Computed values

Compound & Case & Method & E$_{HOMO}$ at R = 0.3 Å [eV] & E$_{HOMO}$ at R = 0.35 Å [eV] & E$_{HOMO}$ at R = 0.4 Å [eV] & E$_{HOMO}$ at R = 0.45 Å [eV] & E$_{HOMO}$ at R = 0.5 Å [eV] & E$_{HOMO}$ at R = 0.6 Å [eV] \\
\hline
isolated K⁰–Pb⁰ atom pair & lowest-energy electronic state found & scalar-relativistic r2SCAN & -3.73 & -3.64 & -2.85 & -2.12 & -2.96 & -3.59 \\